Computed values

Calculations on GeSi3 [I-42d] with TASK yield a theoretical direct band gap of 1.104 eV. Calculations on InAlSb2 [P-4m2] (+2% biaxial strain in the (001) plane) with PET-OMAD-S (machine-learned potential) yield a strain energy of 5.221 meV atom⁻¹ and an average in-plane stress (σ_xx + σ_yy)/2 (tensile > 0) of 1.275 GPa. Calculations on orthorhombic AuKCsP [Ama2, orthorhombic] with LDA yield a formation enthalpy of -0.50 eV atom⁻¹. Calculations on cubic WFeCa2O6 [Fm-3m, cubic] with LAK (remark: doubtful: the run may have ended in a false, metastable or unconverged electronic or spin state) yield a total magnetic moment per atom of 0.15 μB per atom. Calculations on tetragonal Mo2CaBaN2 [P-4m2, tetragonal] with PET-MAD-S 1.6 (machine-learned potential) yield a formation enthalpy of -0.33 eV atom⁻¹. Calculations on tetragonal Ca3AsIBr2 [P4/mmm, tetragonal] with B1WC yield a mean atomic volume of 30.4 Å³ per atom. Calculations on orthorhombic GaAlZn4Ba2Ge2 [Amm2, orthorhombic] with r²SCAN yield a formation enthalpy of -0.40 eV atom⁻¹. With GGA-PBEsol, we obtain for monoclinic Ga3InP2Sb2 [C2, monoclinic] a m_h* (harmonic average over directions) of 0.086 m_0, a Voigt–Reuss–Hill shear modulus of 35.92 GPa, an isotropic Young's modulus in the Voigt–Reuss–Hill (VRH) scheme of 90.44 GPa, a Hill-averaged Poisson ratio of 0.259 and a Vickers hardness H_V from an empirical formula of 5.424 GPa.